DFT results

Formula & System & Theory & Remark & ¹⁷O quadrupole coupling C_Q (eQV_zz/h) [MHz] \\
\hline
amorphous 5:1:6 indium-gallium-zinc oxide & O atom (bonded to 2 In, 1 Ga and 1 Zn; 3.32 Å from the defect) at an O vacancy holding two H (charge +2; as one H on metal and a hydroxyl; the missing O was bonded to 3 In; nearest metals In at 2.0 Å, In at 2.3 Å, In at 2.6 Å, In at 2.9 Å and In at 3.3 Å) & LAK on r²SCAN geometries & such values missed their lab check; a learned potential made the glass & 1.70 \\